DD-PBE0 on HSE06 geometries gives the point defect Mn_Al in α-Al₂O₃ [R-3c] (charge -1, spin 5/2, about C3 symmetry, nucleus: Al with 6 O at 1.80 to 2.00 Å, 3.16 Å from the atom with the most spin, mean of 3 alike) (remark: the isotropic part lacks core polarization) an isotropic hyperfine parameter a for ²⁷Al of 0.89 MHz and a ²⁷Al dipolar hyperfine coupling b (A∥ = a_iso + 2b) of 0.63 MHz.
r²SCAN on HSE06 geometries gives the Hf_Al-V_Al complex in wurtzite AlN (charge -1, spin 1/2, about C1 symmetry, nucleus: Al with 4 N at 1.87 to 1.90 Å, 1.87 Å from the atom with the most spin) (remark: the isotropic part lacks core polarization) an isotropic hyperfine parameter a for ²⁷Al of -29.4 MHz and a ²⁷Al dipolar hyperfine coupling b (A∥ = a_iso + 2b) of 0.80 MHz.